First-principles data

## As1 Cr4 O16 Sb3 (No. 25)
r2SCAN+U results
magnetic moment per atom: 0.0 Bohr magnetons per atom

## Be3 Eu4 F2 Si3 (No. 160)
r²SCAN results
mean atomic volume: 19 Å³/atom

## As1 Cd1 Cs1 (No. 187)
HSEsol results
mean atomic volume: 34 Å³/atom

## CaPb4Te5 (I4/mmm)
r2SCAN+rVV10 results
mean atomic volume: 34 Å³/atom

## Al3 Ca1 Si3 Sr2 (No. 189)
r²SCAN results
crystal density: 2.91 g/cc
decomposition energy (negative if stable): 7 meV/atom
atomisation energy per atom: 3.84 eV atom⁻¹
DOS at the Fermi level: 0.38 per eV per atom

## Na1 O8 V7 (No. 225)
r²SCAN results
mean atomic volume: 10 Å³/atom

## P1 Te2 Ti2 (No. 166)
PBE results
mean atomic volume: 23 Å³/atom

## Cl1 Mg2 P1 (No. 122)
r2SCAN+rVV10 results
mean atomic volume: 25 Å³/atom

## Bi2 Cl1 S4 Sc1 (No. 12)
r2SCAN+D3 results
crystal density: 5.69 g/cc
decomposition energy (negative if stable): 11 meV/atom

## NaFe5WO11 (P63mc)
r2SCAN+U results
crystal density: 5.42 g/cc
decomposition energy (negative if stable): 63 meV/atom

## GdHfB8 (Cmmm)
r²SCAN results
mean atomic volume: 10 Å³/atom

## As2 Ca1 Ga2 (No. 166)
r2SCAN+rVV10 results
crystal density: 4.83 g/cc
decomposition energy (negative if stable): -25 meV/atom
atomisation energy per atom: 3.65 eV atom⁻¹
experimental value: As2 Ca1 Ga2 (trigonal): density = 4.793 g/cm³ (200 K, calculated from X-ray cell)